First-principles data

We ran r²SCAN on Zn3Pr2Ge6 [Cmcm, no. 63] (remark: 4f moments left out) and found that its net magnetic moment μ is 0.00 μ_B/atom.
When AlSr2SbO6 [I4/m, no. 87] is calculated with r²SCAN, the net magnetic moment μ is 0.00 μ_B/atom.
We ran r²SCAN on CuGa8B7F32 [P1, no. 1] (remark: the magnetic order is undecided) and found that its net magnetic moment μ is 0.04 μ_B/atom.
We ran HSEsol on Zn24CdHg7Se32 [Cm, no. 8] and found that its net magnetic moment μ is 0.00 μ_B/atom.
When Ti2TaC3 [C2/c] is calculated with r²SCAN, the net magnetic moment μ is 0.00 μ_B/atom.
We ran r²SCAN on Cd8Si8Sb15S [C2, no. 5] and found that its net magnetic moment μ is 0.00 μ_B/atom.
When Al3SiCN3 [P3m1, no. 156] is calculated with r²SCAN, the net magnetic moment μ is 0.00 μ_B/atom.
We ran r²SCAN on Ga2Cu2TeSe3 [C2, no. 5] and found that its net magnetic moment μ is 0.00 μ_B/atom.
When Mo7SnCr8F48 [R-3, no. 148] is calculated with r2SCAN+U (remark: the magnetic order is undecided), the net magnetic moment μ is 0.06 μ_B/atom.
When Y2Ga3Al3B8O24 [P1, no. 1] is calculated with r²SCAN, the net magnetic moment μ is 0.00 μ_B/atom.
When Gd3AlO6 [Cmc21] is calculated with r²SCAN (remark: the magnetic order is undecided), the net magnetic moment μ is 0.70 μ_B/atom.
We ran r²SCAN on Au2Lu [I4/mmm, no. 139] and found that its net magnetic moment μ is 0.00 μ_B/atom.